Task: estimate the r2SCAN result for Ta2GeC (P63/mmc).
Answer: density 13.10 g/cm³, mean distance to the nearest neighbour 2.327 Å, lattice constant a 3.253 Å, lattice constant c 12.35 Å and mean distance from the Ta site to its 3 nearest neighbours 2.203 Å